Computed values

formula & system & method & remark & difference in gas-referenced transition-state energy between the covered and clean surfaces (covered − clean) [eV] \\
\hline
the reaction MoCl5* → MoCl4* + Cl* on Mo(110) precovered with 10.7 H per nm² & 1.12 nm² cell & r2SCAN+rVV10//rev-vdW-DF2 & the same calculation in rev-vdW-DF2 missed its lab check on clean surfaces' barriers; the saddle has no imaginary mode on a rigid slab; the layer rearranges into a higher form than its reference, and a lower one may exist; the clean surface's value is doubtful & 1.68 \\
reaction RuCp2* → Ru(Cp)* + (Cp)* on Ru(0001) precovered with 7.5 NH per nm² & 1.59 nm² of surface per periodic cell & optB88-vdW//rev-vdW-DF2 & the same calculation in rev-vdW-DF2 missed its lab check on clean surfaces' barriers; the barrier may be too high, as the path starts above the reactants' lowest state; DFT didn't follow the whole path; it binds differently on the clean surface; the clean surface's value is doubtful & 0.73 \\
the reaction SiCH3* → CH3* + Si* on Co/Si-terminated CoSi(100) precovered with 7.7 O per nm² & 1.17 nm² cell & optB88-vdW//rev-vdW-DF2 & the same calculation in rev-vdW-DF2 missed its lab check on clean surfaces' barriers; the layer has a lower arrangement that the search missed; the surface itself rearranges; counts from the reactant's rearranged layer & 0.24 \\
reaction RhCp(CO)2* → Rh(CO)2* + (Cp)* on Rh(111) precovered with 1.9 (Cp) per nm² & 1.57 nm² of surface per periodic cell & r2SCAN+rVV10//rev-vdW-DF2 & the same calculation in rev-vdW-DF2 missed its lab check on clean surfaces' barriers; DFT didn't follow the whole path; the slab's lower magnetic state isn't used; the clean surface's value is doubtful; it binds differently on the clean surface & 0.39 \\
the reaction Ir(EtCp)(cod)* → Ir(cyclo[CCH2CH2CHCHCH2CH2CH])(EtCp)* + H* on Ir(111) precovered with 1.2 (EtCp) per nm² & 1.61 nm² cell, cod: 1,5-cyclooctadiene & optB88-vdW//rev-vdW-DF2 & the same calculation in rev-vdW-DF2 missed its lab check on clean surfaces' barriers; it binds differently on the clean surface & 0.03 \\
reaction Ni(acac)2* + H* → Ni(acac)* + Hacac* on Ni/Si-terminated NiSi(111) precovered with 2.6 H per nm² & 1.54 nm² cell, Hacac: acetylacetone (enol), acac: acetylacetonate & rev-vdW-DF2 & this method missed its lab check on clean surfaces' barriers; only an estimate, as no saddle converged; it binds differently on the clean surface; the clean surface's cell may differ in width; the clean surface's value is doubtful & 1.25 \\
reaction Ni(iPr-amd)2* → Ni(CH3CH(CH2)NC(CH3)NCH(CH3)CH3)(iPr-amd)* + H* on Al/Ni-terminated NiAl(110) precovered with 2.4 CH3 per nm² & 1.64 nm² cell, iPr-amd: N,N'-diisopropylacetamidinate & r2SCAN+rVV10//rev-vdW-DF2 & the same calculation in rev-vdW-DF2 missed its lab check on clean surfaces' barriers; the clean surface was searched harder than the layer; it binds differently on the clean surface & 1.03 \\
elementary step MoBr* → Mo* + Br* over the silicon-terminated (112) facet of tetragonal MoSi2 with oxygen preadsorbed at 12.1 atoms nm⁻² & 1.24 nm² of surface per periodic cell & RPBE//rev-vdW-DF2 & the layer has a lower arrangement that the search missed; the surface itself rearranges; the layer rearranges into a higher form than its reference, and a lower one may exist; may include a further rebuilding of the surface & 0.98 \\
reaction SiH3Cl* → SiH3* + Cl* on Si-terminated C54-TiSi2(111) precovered with 10.3 Cl per nm² & 1.36 nm² of surface per periodic cell & rev-vdW-DF2 & this method missed its lab check on clean surfaces' barriers; the layer has a lower arrangement that the search missed; the barrier may be too high, as the path starts above the reactants' lowest state; the surface itself rearranges; counts from the reactant's rearranged layer; the top may be too high, as its layer is in a higher form than the reactant's; may include a further rebuilding of the surface; the clean surface's value is doubtful & 2.08 \\